Simulation summary

We ran DFT (r2SCAN) on Ni on Ga's site at the Ga core of the perfect 60° dislocation in GaP (F-43m) (Burgers vector 1/2⟨110⟩, line along ⟨110⟩, glide plane (111), core structure: glide set, with a 5/7 ring and a single period, one defect per 15.4 Å of line) and found that its distance from Ni to its nearest atom (in the bulk, charge -1) is 2.27 Å, its Löwdin charge of Ni (in the bulk, charge -1) is 0.83 e and its Hirshfeld moment of Ni (in the bulk, charge -1) is 1.23 μB.
When an O atom (bonded to 2 Ga and 1 Zn; 2.20 Å from the defect) at an O vacancy (charge 0; the missing O was bonded to 2 Ga and 1 Zn; nearest metals Ga at 1.6 Å, Zn at 1.8 Å, Ga at 2.3 Å, Ga at 2.5 Å and Zn at 3.4 Å) in amorphous Ga-Zn oxide (Ga:Zn = 2:1) is calculated with HSE06 on r2SCAN geometries (remark: such values missed their lab check; a learned potential made the glass), the quadrupole coupling C_Q of ¹⁷O is 4.53 MHz.